RPBE gives migration of F atoms along the symmetric Σ7 [-111] tilt grain boundary on the (321) plane in fcc Rh (remark: the same calculation in r2SCAN missed its lab check) an activation energy for migration of the F–vacancy pair on Rh sites along [-111] of 1.32 eV, an activation energy for migration of the F–vacancy pair on Rh sites along [1-45] of 1.40 eV, an activation energy for migration of interstitial F along [-111] of 0.52 eV and an activation energy for migration of interstitial F along [1-45] of 1.08 eV.